Calculated properties

paraelectric lithium niobate, at 8 GPa by HSE06@PBE => computed energy gap 4.64 eV [lab value: LiNbO3 (R3c) at ambient pressure: band gap = 4.0 eV (approximate value)]
GeS (germanium monosulfide), isolated sheet, strained -0.5% along both in-plane axes by HSE06@PBE => computed energy gap 2.25 eV
vacancy-ordered double perovskite cesium hexachlorostannate, +2.4% [001] uniaxial strain by GW (G0W0@PBE) => computed energy gap 5.12 eV [lab value: unstrained Cs2SnCl6 (vacancy-ordered double perovskite, Fm-3m): band gap = 3.9 eV]
GaYN2 (gallium yttrium nitride) [Pmc21] by HSEsol => computed energy gap 2.23 eV
MoO3, sheet by PBE0@PBE => computed energy gap 3.92 eV
Sn2S3Se [P-3m1], in the Mo2S3Se lattice by DFT-PBE => computed energy gap 0.00 eV
InGa5N6 (indium gallium nitride) [R3], under biaxial strain of -0.8% in the (11-20) plane by HSE06@PBE => computed energy gap 2.39 eV
cubic SrTiO3 [Pm-3m], -1.5% uniaxial strain along [111] by DFT-PBE => computed energy gap 1.76 eV [lab value: unstrained SrTiO3 (cubic perovskite, Pm-3m): band gap = 3.2 eV]
CuGaBr4 [C2/m], +1% uniaxial strain along [010] by hybrid DFT (HSE06) => computed energy gap 1.62 eV
Sn3Ge3N8 [P-6], under biaxial strain of -3% in the (0001) plane by HSE06@PBE => computed energy gap 2.18 eV
BaSrP4O12 [P2/m], under +0.75% shear between [100] and [010] by DFT-PBE => computed energy gap 5.29 eV
Ta2SiGe [Pmmm], at 3 GPa by DFT-PBE => computed energy gap 0.00 eV
1T-platinum diselenide [P-3m1] by TPSS => computed energy gap 0.00 eV [lab value: PtSe2 (1T, P-3m1): band gap = 0.62 eV (film, bilayer, scanning tunneling spectroscopy)]
InVNAs [P3m1] by hybrid DFT (HSE06) => computed energy gap 0.00 eV
PbZrO3 (lead zirconate) [Amm2] by SCAN => computed energy gap 2.95 eV
YMn2O4 (yttrium manganese oxide) [C2/c], under biaxial strain of +1% in the (001) plane by DFT-PBE (remark: not the ground state) => computed energy gap 0.60 eV
As2PBr [P3m1] by PBE+D3(BJ) => computed energy gap 0.00 eV
greenockite (cadmium sulfide) by GLLB-SC => computed energy gap 2.31 eV [lab value: band gap = 2.4 eV (greenockite)]
rutile niobium dioxide, at 9 GPa by DFT-PBEsol => computed energy gap 0.00 eV [lab value: NbO2 (I41/a) at ambient pressure: band gap = 0.88 eV]
SiNbO4 [R-3m] by DFT-PBE => computed energy gap 0.00 eV
MoFeGa2Ge2 (molybdenum iron gallium germanide) [P-4m2], +1.6% [100] uniaxial strain by DFT (LDA) => computed energy gap 0.00 eV
TiSi4C5 [R3m] by GFN1-xTB (tight binding) => computed energy gap 0.58 eV
hexagonal Gd2O3 [P-3m1], -4.5% uniaxial strain along [1-100] by DFT-PBEsol => computed energy gap 3.00 eV [lab value: unstrained Gd2O3 (cubic, Ia-3): band gap = 5.4 eV]
Bi2S3 (bismuth sulfide), isolated sheet, strained +2% along both in-plane axes by DFT (LDA) => computed energy gap 0.77 eV